gaseous Si2H5Cl⁺, doublet, cation of: chlorodisilane
functional: ωB97X-D3(BJ)
Hirshfeld charge on the SiH3 group: 0.47 e
Hirshfeld charge on the SiH2 group: 0.47 e
Hirshfeld charge on the Cl atom: 0.06 e
Hirshfeld spin population on the SiH3 group: 0.47
Hirshfeld spin population on the SiH2 group: 0.40
Hirshfeld spin population on the Cl atom: 0.13

gaseous SiH3OO, name: silylperoxyl radical
functional: ωB97X-D3(BJ)
Hirshfeld charge on the SiH3 group: 0.22 e
least positive Hirshfeld charge on one O atom: -0.13 e
most positive Hirshfeld charge on one O atom: -0.09 e
Hirshfeld spin population on the SiH3 group: 0.03
lowest Hirshfeld spin population on one O atom: 0.27
highest Hirshfeld spin population on one O atom: 0.70